B2AlInPAs3 (space group Cm) was studied in DFT (PBEsol), where its theoretical band gap equals 0.0 eV.

NaAsTe2 (space group R3m) was studied in hybrid DFT (HSE06), where its theoretical band gap equals 1.0 eV.

Mg3Rh2PtIn3 (space group P-62m) was studied in mBEEF, where its energy of formation equals -0.6 eV/atom.

Cu2CdGeSeTe3 (space group Cm) (-0.75% biaxial strain in the (001) plane) was studied in DFT (PBEsol) (remark: without LO-TO splitting), where its top optical phonon equals 235 cm-1.

Within hybrid DFT (HSE06), stannite Cu2HgSnS4 is found to have an energy of formation of -0.4 eV/atom.

Within r2SCAN+D3(BJ), Ca4O4Br3Cl (space group Cm) (remark: doubtful) is found to have a mean electron mass of 1.34 m_e.

Within hybrid DFT (HSE06), RhCu2 (space group I4/mmm) is found to have a theoretical band gap of 0.0 eV.

Within DFT (PBEsol), BaTa2As2O11 (space group R-3m) (+2.4% (11-20) biaxial strain) is found to have an energy relative to the unstrained cell of 7.650 meV/atom and a mean in-plane stress, positive in tension of 3.190 GPa.

Within DFT-LDA, InAgSeTe (space group R-3m) is found to have a density of states within about 0.2 eV of the Fermi level of 0.269 states/eV per atom.

Hg3ZnS3Te (space group Pm) was studied in r2SCAN+rVV10, where its energy of formation equals -0.4 eV/atom.

Within DFT-LDA, Pt3S2Se4 (space group P3m1) (remark: doubtful: it includes the strain energy of another functional's geometry) is found to have an energy of formation of -0.4 eV/atom.

InGa3Al4N8 (space group R3m) was studied in DFT (r2SCAN), where its static permittivity equals 9.